First-principles data

LaBiAl<sub>2</sub>O<sub>6</sub> (#121), under uniaxial strain of +1.5% in the [100] direction
functional: r2SCAN
calculated minimum direct band gap: 3.070 eV

ordered Sn<sub>0.5625</sub>Si<sub>0.4375</sub> (#8)
functional: HSE03
calculated minimum direct band gap: 0.292 eV

KLaSn<sub>2</sub>O<sub>6</sub> (#25)
functional: PBE
calculated minimum direct band gap: 1.672 eV

SnPtS<sub>4</sub>, nanosheet, uniaxially strained by +3% along a shortest lattice vector
functional: GLLB-SC
calculated minimum direct band gap: 2.537 eV

ZrS<sub>2</sub> (#137)
functional: HSE06@PBE
calculated minimum direct band gap: 1.959 eV

Pb<sub>4</sub>SnSeTe<sub>4</sub> (#160)
functional: PBE
calculated minimum direct band gap: 0.580 eV

InGa2N3 (I-4m2), -2% uniaxial strain along [001]
functional: PBEsol
calculated minimum direct band gap: 0.720 eV

MoSTe (#160), -1.6% isotropic strain within the (0001) plane
functional: HSE06@PBE
calculated minimum direct band gap: 1.833 eV

GeSbSe (#52), +1.5% isotropic strain within the (001) plane
functional: PBE+D3(BJ)
calculated minimum direct band gap: 0.681 eV

Si<sub>5</sub>P<sub>6</sub>O<sub>25</sub> (#148), +1.2% isotropic strain within the (0001) plane
functional: HSE06@PBE
calculated minimum direct band gap: 7.494 eV

CaSnHf2O6 (Amm2)
functional: r2SCAN
calculated minimum direct band gap: 3.487 eV

ordered ZnS<sub>0.5</sub>Se<sub>0.5</sub> (#156), under uniaxial strain of -1% in the [11-20] direction
functional: HSE06@PBE
calculated minimum direct band gap: 2.357 eV

ScGaAlN<sub>3</sub> (#44)
functional: PBEsol
calculated minimum direct band gap: 1.986 eV

cubic BaTiO3 (Pm-3m)
functional: HSE03
calculated minimum direct band gap: 3.060 eV
expt.: band gap 3.41 eV (thermal gap from high-temperature equilibrium conductivity (above 600 C), conductivity minimum vs PO2)

calcite CaCO<sub>3</sub> (#167)
functional: LDA
calculated minimum direct band gap: 4.972 eV

LaScSi2O7 (C2)
functional: r2SCAN
calculated minimum direct band gap: 5.565 eV

KAgPdBr<sub>4</sub> (#47)
functional: r2SCAN+SOC
calculated minimum direct band gap: 1.117 eV

ordered BaHf<sub>0.5</sub>Zr<sub>0.5</sub>O<sub>3</sub> (#123), at the lattice parameters of Sr<sub>2</sub>HfZrO<sub>6</sub>
functional: r2SCAN+rVV10
calculated minimum direct band gap: 4.044 eV

ordered Ga<sub>0.5</sub>Al<sub>0.5</sub>N (#156)
functional: rev-vdW-DF2
calculated minimum direct band gap: 2.627 eV

Cu2O (Pn-3m)
functional: PBE+U
calculated minimum direct band gap: 0.800 eV
expt.: band gap 2.17 eV (yellow series)

Ag<sub>2</sub>ZnO<sub>2</sub> (#14), -2% isotropic strain within the (100) plane
functional: PBE
remark: doubtful: the gap is so narrow that the bands may be crossed or inverted
calculated minimum direct band gap: 0.165 eV

Mg3P2 (P-3m1)
functional: PBE+D3
calculated minimum direct band gap: 1.950 eV
expt.: Mg3P2 (Ia-3): band gap 1.6 eV (approximate value)

CdZn2SSe2 (P3m1)
functional: r2SCAN
calculated minimum direct band gap: 1.681 eV

Sn<sub>2</sub>GeMgO<sub>4</sub>, nanosheet, +1.6% uniaxial strain along the shortest lattice vector, other dimensions fixed
functional: HSE06@PBE
calculated minimum direct band gap: 3.355 eV